Simulation summary

gas-phase ion-pair formation e⁻ + Hf(OtBu)4 → Hf(OtBu)3⁺ + OtBu⁻ + e⁻ by ωB97M-V//ωB97X-D3(BJ) (remark: not checked against measurements) → thermochemical threshold energy at 0 K 9.11 eV
gas-phase reaction Al(CH3CH(CH2)CH3)2(CH3O) → Al(CH3CH(CH2)CH3)2 + CH3O by a collision-limit estimate on ωB97M-V//PBE0-D3(BJ) with Lindemann falloff (remark: not checked against measurements) → log10 of an upper bound on the rate constant in s⁻¹ (300 °C, in 100 Pa of N2) -25.9